DFT results

When the ligand exchange reaction [TiF(OH)(H2O)4]²⁺ + HF → [TiF2(H2O)4]²⁺ + H2O in water is calculated with PBE0-D3(BJ)/SMD//B3LYP-D4 with 12 explicit outer waters (remark: not checked against measurements, and ωB97M-V/SMD's mean absolute error on binding constants is 1.8 log units; a structure keeps a stray imaginary mode), the decadic logarithm of Keq at 25 °C is 0.2.
When zinc blende Ga0.75Sc0.25N with Al on 8.33% of the cation sites (stress-free, one quasi-random Ga32Sc12Al4N48 cell) is calculated with r2SCAN meta-GGA (remark: not checked against measurements), the energy referenced to the wurtzite polymorph is 53.0 meV per formula unit.
When a Ga atom (bonded to 4 O; to 5 O without the defect; 2.30 Å from the defect) at an O vacancy holding one H (charge +1; as H on metal; the missing O was bonded to 4 Ga; nearest metals Ga at 1.8 Å, Ga at 2.1 Å, Ga at 2.2 Å, Ga at 2.3 Å and Ga at 3.4 Å) in amorphous Ga2O3 is calculated with r2SCAN meta-GGA (remark: such values missed their lab check; a learned potential made the glass), the NQCC C_Q for Ga-71 is -16.8 MHz and the quadrupolar asymmetry parameter ηQ is 0.88.
When one Kr atom in HfO2 (amorphous) (static structure, most stable location in one simulation box, center-to-nearest-atom distance in undisturbed glass: 1.94 Å, shortest contact: Kr···O 2.70 Å) is calculated with r2SCAN+rVV10 (remark: a learned potential made the glass; bonds of the glass change), the highest harmonic frequency of the guest (host atoms fixed) is 180 1/cm, the 2nd highest harmonic eigenfrequency of the guest with the glass immobilised is 140 1/cm and the 3rd highest guest harmonic frequency in the frozen-host approximation is 100 1/cm.
We ran r2SCAN meta-GGA on an O atom (bonded to 3 In; to 3 In and 1 Zn without the defect; 2.69 Å from the defect) at interstitial H (charge -1; as H on metal; nearest metals Zn at 1.6 Å, In at 1.9 Å, In at 2.4 Å, In at 3.1 Å and In at 3.2 Å) in amorphous indium gallium zinc oxide with an atomic ratio of In:Ga:Zn = 4:2:3 (remark: not checked against measurements; a learned potential made the glass; usually not the lowest form at this charge; includes a lasting rearrangement of the glass; without the cell's charged background, about 0.2 eV higher per unit of positive charge; with the core hole its sign may differ) and found that its O 1s BE shift (initial state only) vs. mean O BE of the defect-free film is -0.73 eV and its initial-state contribution to the O 1s binding energy shift, referenced to the same atom with no defect present is -0.35 eV.
We ran r2SCAN+rVV10 on the etch step (*Si)2(*SiF)SiF + F2(g) → (*Si)2SiF2 + *SiF2 (F2 breaking the Si-Si dimer bond; biaxially strained by +2%) on Si(100)-(2×1), with one F on each dimer atom (1.23 nm² cell) and found that its ZPE(product) − ZPE(separated reactants) is 0.09 eV.
When strontium and tin co-doped zinc blende AlN, 4.17 at.% Sr and 4.17 at.% Sn on the cation sublattice (zero pressure, one Al44Sr2Sn2N48 SQS) is calculated with r2SCAN meta-GGA (remark: not checked against measurements), the energy referenced to the wurtzite polymorph is 62.6 meV per formula unit.
When a free-standing (010) film of 6 cation layers cut from polar orthorhombic (Pca21) ZrO2 (polar axis c, with 2 × (O replaced by 2 F) on each face per 27 Å² cell) is calculated with HSE06 on r2SCAN+rVV10 geometries (remark: not checked against measurements), the total energy of the corresponding bulk phase relative to the bulk m-phase (P21/c) is 62.7 meV per cation.
When one H atom captured by the Ta monovacancy in hexagonal TaB2 (tantalum diboride) (P6/mmm, hexagonal) (Ta vacancy creation plus H insertion beside 1 B, chemical potentials set by H2 gas and pure tantalum) is calculated with r2SCAN meta-GGA (remark: not checked against measurements; the real crystal is probably full of vacancies, unlike this ideal one), the dissolution energy neglecting zero-point vibrations is 1.64 eV and the heat of solution with zero-point correction is 1.71 eV.
We ran ωB97M-V//ωB97X-D3(BJ) on the gas-phase dissociation As(tBu)⁺ (rearranged) → As + tBu⁺ (remark: not checked against measurements) and found that its D(0 K) is 0.95 eV.
We ran r2SCAN meta-GGA on the vacancy-calcium pair (Va_In–Ca_In) in cubic indium(III) oxide (minimum-energy geometry along the jump path) (remark: the pair may not be bound; a rival form or path lies close; not checked against measurements) and found that its lowest eigenvalue of the elastic dipole tensor in charge state -4, with the Fermi level at the VBM (positive for lattice expansion) is 13.6 eV, its intermediate principal value of the elastic dipole tensor (positive = expansive) for charge state -4, Fermi level at the VBM is 15.2 eV and its maximum principal elastic dipole, charge -4, EF − E_VBM = 0 (positive for expansion) is 22.2 eV.
When an isolated pair of neutral Ne and Sc atoms (lowest electronic state found, relative to the separate atoms) is calculated with scalar-relativistic r2SCAN (remark: not checked against measurements), the energy relative to the separated atoms at R = 0.9 Å is 69.76 eV, the energy relative to the separated atoms at R = 1 Å is 47.41 eV, the energy relative to the separated atoms at R = 1.1 Å is 31.96 eV, the energy relative to the separated atoms at R = 1.2 Å is 21.08 eV, the energy relative to the separated atoms at R = 1.3 Å is 13.64 eV and the energy relative to the separated atoms at R = 1.4 Å is 8.707 eV.